With r²SCAN, we obtain for Sc2Ni2Zn in C2/c, no. 15 an EFG tensor eigenvalue V_zz for Sc of 2.00 ×10²¹ V/m², an asymmetry parameter of the electric field gradient at Sc of 0.43, a magnitude of e²qQ/h at the Sc site of 10.7 MHz, a highest zero-field quadrupole resonance frequency of the Sc nuclei of 2.24 MHz, an EFG tensor eigenvalue V_zz for Ni of 4.72 ×10²¹ V/m² and an asymmetry parameter of the electric field gradient at Ni of 0.35.
With r2SCAN+U, we obtain for Rb3BiPu2O9 in C2 an EFG tensor eigenvalue V_zz for Bi of 34.4 ×10²¹ V/m², an asymmetry parameter of the electric field gradient at Bi of 0.98, a magnitude of e²qQ/h at the Bi site of 351 MHz and a highest zero-field quadrupole resonance frequency of the Bi nuclei of 53.7 MHz.